Computed values

Within r2SCAN+rVV10, BaAg2O2 [#191] is found to have a mean atomic volume of 17.4 Å³ per atom. Within r²SCAN, Lu5SbTe4 [#166] is found to have a mean atomic volume of 27.4 Å³ per atom.